DFT results

halite-type ZnO with calcium replacing 4.17% of the host cations, stress-free, one quasi-random Zn46Ca2O48 cell; DFT (r2SCAN) (remark: the same calculation in r2SCAN+rVV10 missed its lab check); energy relative to the wurtzite-type (B4) structure: 185.4 meV per formula unit
zinc blende Al0.75Sc0.25N with Mg on 12.5% of the cation sites and compensating vacancies on 4.17% of the N sites, stress-free, one quasi-random Al30Sc12Mg6N46 cell; HSE06 on r2SCAN+rVV10 geometries (remark: not checked against measurements); energy relative to the wurtzite-type (B4) structure: 119.2 meV per formula unit
yttrium-doped zinc blende Al$_{0.67}$Sc$_{0.33}$N, 4.17 at.% on the cation sublattice, stress-free, one quasi-random Al30Sc16Y2N48 cell; DFT (r2SCAN) (remark: not checked against measurements); energy relative to the wurtzite-type (B4) structure: 121.7 meV per formula unit
AlN, layered hexagonal, buckling suppressed by constraint, B dopant on 12.5% of cation sites, stress-free, one quasi-random Al42B6N48 cell; DFT-LDA (remark: not checked against measurements); energy relative to the wurtzite-type (B4) structure: 274.2 meV per formula unit
cubic zinc-blende GaN with 16.7% of the cations substituted by Mg and 16.7% by Hf, stress-free, one quasi-random Ga32Mg8Hf8N48 cell; HSE06 on r2SCAN+rVV10 geometries (remark: not checked against measurements); energy relative to the wurtzite-type (B4) structure: 31.7 meV per formula unit
NaCl-type Al$_{0.67}$Sc$_{0.33}$N with Si on 6.25% of cation sites, compensated by 2.08% cation-site vacancies, stress-free, one quasi-random Al28Sc16Si3N48 cell; HSE06 on r2SCAN+rVV10 geometries (remark: the same calculation in r2SCAN+rVV10 missed its lab check); energy relative to the wurtzite-type (B4) structure: 140.9 meV per formula unit
magnesium-doped bulk ZnO in the graphite-like hexagonal phase (sheets held planar, 50% doping on a cation basis, dopants filling neighboring sheets one by one), stress-free, Zn24Mg24O48 cell; r2SCAN+rVV10 (remark: not checked against measurements); energy relative to the wurtzite-type (B4) structure: 1.7 meV per formula unit
zinc blende GaN with B on 6.25% of the cation sites, stress-free, one quasi-random Ga45B3N48 cell; DFT (PBEsol) (remark: not checked against measurements); energy relative to the wurtzite-type (B4) structure: 10.6 meV per formula unit
GaN, layered hexagonal, buckling suppressed by constraint, Er dopant on 16.7% of cation sites, stress-free, one quasi-random Ga40Er8N48 cell; HSE06 on r2SCAN+rVV10 geometries (remark: not checked against measurements); energy relative to the wurtzite-type (B4) structure: 363.4 meV per formula unit
halite-type Al$_{0.75}$Sc$_{0.25}$N with gallium replacing 25% of the host cations, stress-free, one quasi-random Al24Sc12Ga12N48 cell; DFT-LDA (remark: the same calculation in r2SCAN+rVV10 missed its lab check); energy relative to the wurtzite-type (B4) structure: 198.8 meV per formula unit
zinc blende Al0.75Sc0.25N with Y on 16.7% of the cation sites, stress-free, one quasi-random Al28Sc12Y8N48 cell; DFT (r2SCAN) (remark: not checked against measurements); energy relative to the wurtzite-type (B4) structure: 125.7 meV per formula unit
layered hexagonal GaN (layers constrained to be planar) doped with 12.5% Zn on the cation sublattice and charge-compensated by 4.17% vacancies on the N sublattice, stress-free, one quasi-random Ga42Zn6N46 cell; HSE06 on r2SCAN+rVV10 geometries (remark: not checked against measurements); energy relative to the wurtzite-type (B4) structure: 418.0 meV per formula unit
Ca/Si co-doped rocksalt AlN with 12.5% Ca and 12.5% Si on the cation sites, stress-free, one quasi-random Al36Ca6Si6N48 cell; r2SCAN+rVV10 (remark: this method missed its lab check); energy relative to the wurtzite-type (B4) structure: 413.2 meV per formula unit
GaN, layered hexagonal, buckling suppressed by constraint, Lu dopant on 16.7% of cation sites, stress-free, one quasi-random Ga40Lu8N48 cell; DFT (r2SCAN) (remark: not checked against measurements); energy relative to the wurtzite-type (B4) structure: 360.3 meV per formula unit
halite-type Al$_{0.67}$Sc$_{0.33}$N with lutetium replacing 4.17% of the host cations, stress-free, one quasi-random Al30Sc16Lu2N48 cell; DFT (PBEsol) (remark: the same calculation in r2SCAN+rVV10 missed its lab check); energy relative to the wurtzite-type (B4) structure: 39.0 meV per formula unit
(Zn, Si) co-doped layered hexagonal GaN with 16.7% Zn and 16.7% Si on the cation sites, layers held flat, stress-free, one quasi-random Ga32Zn8Si8N48 cell; DFT (r2SCAN) (remark: not checked against measurements); energy relative to the wurtzite-type (B4) structure: 489.8 meV per formula unit
layered hexagonal (held flat) AlN with Y on 8.33% of the cation sites, stress-free, one quasi-random Al44Y4N48 cell; DFT (PBEsol) (remark: not checked against measurements); energy relative to the wurtzite-type (B4) structure: 176.0 meV per formula unit
lanthanum-doped zinc blende Al$_{0.83}$Sc$_{0.17}$N, 12.5 at.% on the cation sublattice, stress-free, one quasi-random Al34Sc8La6N48 cell; DFT (r2SCAN) (remark: not checked against measurements); energy relative to the wurtzite-type (B4) structure: 70.4 meV per formula unit
halite-type AlN with yttrium replacing 50% of the host cations, stress-free, one quasi-random Al24Y24N48 cell; r2SCAN+rVV10 (remark: this method missed its lab check); energy relative to the wurtzite-type (B4) structure: 203.9 meV per formula unit
cubic zinc-blende GaN with 8.33% of the cations substituted by Li and 8.33% by Nb, stress-free, one quasi-random Ga40Li4Nb4N48 cell; r2SCAN+rVV10 (remark: not checked against measurements); energy relative to the wurtzite-type (B4) structure: -19.9 meV per formula unit
Ca/Ta co-doped rocksalt GaN with 8.33% Ca and 4.17% Ta on the cation sites, stress-free, one quasi-random Ga42Ca4Ta2N48 cell; DFT-LDA (remark: the same calculation in r2SCAN+rVV10 missed its lab check); energy relative to the wurtzite-type (B4) structure: 652.3 meV per formula unit
halite-type Ga$_{0.75}$Sc$_{0.25}$N with aluminum replacing 50% of the host cations, stress-free, one quasi-random Al24Sc12Ga12N48 cell; DFT-LDA (remark: the same calculation in r2SCAN+rVV10 missed its lab check); energy relative to the wurtzite-type (B4) structure: 198.3 meV per formula unit
ZnO, layered hexagonal, buckling suppressed by constraint, Mg dopant on 66.7% of cation sites, stress-free, one quasi-random Mg32Zn16O48 cell; DFT (PBEsol) (remark: not checked against measurements); energy relative to the wurtzite-type (B4) structure: -20.2 meV per formula unit
NaCl-type GaN with Hf on 18.8% of cation sites, compensated by 6.25% cation-site vacancies, stress-free, one quasi-random Ga36Hf9N48 cell; DFT-LDA (remark: the same calculation in r2SCAN+rVV10 missed its lab check); energy relative to the wurtzite-type (B4) structure: 393.3 meV per formula unit
Ca/Zr co-doped rocksalt AlN with 8.33% Ca and 8.33% Zr on the cation sites, stress-free, one quasi-random Al40Ca4Zr4N48 cell; DFT (PBEsol) (remark: the same calculation in r2SCAN+rVV10 missed its lab check); energy relative to the wurtzite-type (B4) structure: 188.3 meV per formula unit
layered hexagonal Al$_{0.67}$Sc$_{0.33}$N (layers constrained to be planar) doped with 18.8% Be on the cation sublattice and charge-compensated by 6.25% vacancies on the N sublattice, stress-free, one quasi-random Al23Sc16Be9N45 cell; DFT-LDA (remark: not checked against measurements); energy relative to the wurtzite-type (B4) structure: 42.5 meV per formula unit
(Li, Ga) co-doped layered hexagonal ZnO with 8.33% Li and 8.33% Ga on the cation sites, layers held flat, stress-free, one quasi-random Zn40Li4Ga4O48 cell; DFT-LDA (remark: not checked against measurements); energy relative to the wurtzite-type (B4) structure: 82.6 meV per formula unit
Zn/Si co-doped rocksalt GaN with 12.5% Zn and 12.5% Si on the cation sites, stress-free, one quasi-random Ga36Zn6Si6N48 cell; r2SCAN+rVV10 (remark: this method missed its lab check); energy relative to the wurtzite-type (B4) structure: 828.2 meV per formula unit
Ge-substituted Al$_{0.67}$Sc$_{0.33}$N in the zinc blende structure, 18.8% of cation sites, charge-balanced by empty cation sites (6.25% of cation sites), stress-free, one quasi-random Al20Sc16Ge9N48 cell; DFT (PBEsol) (remark: not checked against measurements); energy relative to the wurtzite-type (B4) structure: 94.2 meV per formula unit
Sc-substituted ZnO in the zinc blende structure, 4.17% of cation sites, charge-balanced by empty cation sites (2.08% of cation sites), stress-free, one quasi-random Zn45Sc2O48 cell; DFT (r2SCAN) (remark: not checked against measurements); energy relative to the wurtzite-type (B4) structure: 20.7 meV per formula unit
(Ca, Hf) co-doped layered hexagonal AlN with 4.17% Ca and 4.17% Hf on the cation sites, layers held flat, stress-free, one quasi-random Al44Ca2Hf2N48 cell; r2SCAN+rVV10 (remark: not checked against measurements); energy relative to the wurtzite-type (B4) structure: 197.4 meV per formula unit
AlN, layered hexagonal, buckling suppressed by constraint, Ga dopant on 16.7% of cation sites, stress-free, one quasi-random Al40Ga8N48 cell; DFT-LDA (remark: not checked against measurements); energy relative to the wurtzite-type (B4) structure: 258.2 meV per formula unit